First-principles data

Formula, Space group, Theory, Remark, Result
AlZn4Sr2Si3, P-4m2, r2SCAN, "metallic, and in good metals electrons carry most of the heat", bulk-to-shear modulus ratio 1.58; P-wave velocity VP 5.20 km s⁻¹; shear wave velocity 3.05 km s⁻¹; mean sound velocity vm 3.38 km s⁻¹; Debye temperature TD 375 K; minimum lattice contribution to the thermal conductivity 0.88 W/m·K
SnInAu2La, P4/nmm, r2SCAN, -, "perceptual lightness L* 77; CIELAB a* (+ red, − green) 2; CIE 1976 b* coordinate 1; C* value in CIELAB color space 2"
SnMn5O8, C2, r2SCAN+U, -, nearest-neighbour bond length d(Mn–O) 1.89 Å; nearest-neighbour bond length d(Sn–O) 1.99 Å
C11H11BF2O3S, P-1, r2SCAN+rVV10, -, dE_g/dP -28.2 meV/GPa; theoretical change in band gap per unit volumetric strain 0.32 eV; theoretical change in the smallest direct energy gap per unit volumetric strain 0.54 eV; bulk modulus 11.3 GPa
RbCs2SiF7, Cmmm, r2SCAN, -, EFG tensor eigenvalue Vzz for Rb 1.12 ×10²¹ V/m²; EFG asymmetry (Rb) 0.58; absolute value of the nuclear quadrupole coupling constant of rubidium 3.61 MHz; highest Rb NQR frequency 1.90 MHz
K2CuBr5, I4mm, r2SCAN+rVV10, -, conduction-band effective mass 0.89 m0
Cr3V3Si2, R32, r2SCAN, -, reflectance (λ = 450 nm) 62 %; reflectance (λ = 550 nm) 61 %; reflectance (λ = 633 nm) 64 %; reflectance (λ = 650 nm) 64 %
RuLuCa2O6, P2_1/c, r2SCAN, -, n-type DOS effective mass 2.4 m0; CB effective density of states at 300 K 9.3e+19 cm^-3; splitting between the lowest CB and the next like-spin CB 0.21 eV; mh* 4.6 m0; mdh* 5.3 m0; valence band effective density of states Nv at 300 K 3.1e+20 cm^-3